| formula | space group | case | theory | result |
|---|---|---|---|---|
| MAX-phase CGaMo<sub>2</sub> | - | Cr dopant on a Ga site (Cr<sub>Ga</sub>), substituted fraction x = 1/8 | HSE | density of states within about 0.4 eV of the Fermi level 0.419 states/eV per atom; spin polarisation near the Fermi level 5.04 %; net spin moment of the cell 4.043 μB; largest spin moment on one atom 3.873 μB |
| AgAu<sub>2</sub>Ca<sub>2</sub>In<sub>3</sub>Y | Cm | Hf dopant on a Ca site (Hf<sub>Ca</sub>), substituted fraction x = 1/6 | MS-B86bl | density of states within about 0.4 eV of the Fermi level 0.448 states/eV per atom |
| MoSe<sub>3</sub>TaTe | Pmm2 | - | rVV10 | density of states within about 0.4 eV of the Fermi level 0.653 states/eV per atom; shear modulus (Hill average) 22.04 GPa; Young's modulus (Hill average) 56.45 GPa; Poisson's ratio (Hill average) 0.280 |
| AlAu<sub>2</sub>B<sub>4</sub>SiV<sub>8</sub> | Imm2 | - | vdW-DF3-opt1 | density of states within about 0.4 eV of the Fermi level 0.559 states/eV per atom |
| enargite-type Cu<sub>3</sub>S<sub>4</sub>Sb | - | Zn dopant on a Cu site (Zn<sub>Cu</sub>) (site 1 of 2), substituted fraction x = 1/12 | r²SCAN | density of states within about 0.4 eV of the Fermi level 0.306 states/eV per atom |
| Ti11SbAl4C8 | Pm | close pair | r2SCAN+SOC | density of states within about 0.4 eV of the Fermi level 0.345 states/eV per atom |
| Al<sub>2</sub>Au<sub>3</sub>Zr | P6<sub>3</sub>/mmc | - | r²SCAN | density of states within about 0.4 eV of the Fermi level 0.402 states/eV per atom |
| Hf3NbV8 | Cm | neutral V vacancy (site 2 of 4), 36-atom cell | BEEF-vdW | density of states within about 0.4 eV of the Fermi level 1.508 states/eV per atom |